crystal; symmetry; lab value; theory; computed bandgap [eV]
SrGeH₆; R3̄m, no. 166; -; r2SCAN+rVV10; 1.0
CsAuF₃; I4/mmm, no. 139; -; DD-r2SCANH with spin-orbit coupling; 1.7
KNa2Cu3P2; R-3m; -; HSE06 with spin-orbit coupling; 1.2
Tl8B2Se6BrCl; P1; -; DD-r2SCANH with spin-orbit coupling; 2.0
GaPSeS₃; P1, no. 1; -; DD-RSH-CAM with spin-orbit coupling; 3.5
RhHg2; P4/mmm; -; DFT-PBE; 0.0
Li4HfTiN4; P2/m; -; DD-r2SCANH with spin-orbit coupling; 2.2
HfTe; P6̄m2, no. 187; -; r2SCAN+rVV10; 0.0
Sr₂NbO₃N; Immm, no. 71; -; hybrid DFT (HSE06); 1.2
K₂O; P6̄2m, no. 189; -; r2SCAN+rVV10; 2.7
Nb2CAs MAX phase; P63/mmc; band gap = 0 eV (MAX phase, a metal, no gap); DFT (r2SCAN); 0.0
LiCa₄Sb₂N; I4̄m2, no. 119; -; hybrid DFT (HSE06); 1.2
CaP₅; P1̄, no. 2; -; DFT (r2SCAN); 0.0
Cs₂H₆TeO₆Cl₂; P2₁/c, no. 14; -; hybrid DFT (HSE06); 5.2
LiLuS₂; R3̄m, no. 166; -; DD-r2SCANH with spin-orbit coupling; 3.5
K2MgZnF6; Fm-3m; -; r2SCAN+U; 6.6